DFT results

The initial uptake of HfCl4 after the inhibitor benzotriazole (100 Pa; a full layer wherever it stays) on clean W(110) vs. amorphous SiO2 with 4.1 OH/nm² (under 10 Pa of precursor) was studied in transition-state theory on optB88-vdW//r²SCAN+rVV10 (no better than guessing on published processes) (remark: r2SCAN+rVV10 missed its lab check on sticking probabilities; first steps on ideal surfaces, not a film's selectivity; one patch of a glass that a learned potential made; the slab has a lower form; this approach missed its lab check on selectivity; uptake on SiO2 may be too low; uptake on W(110) may be too high), where its log10 of the uptake rate on W(110) over that on SiO2 (150 °C) equals 0.0.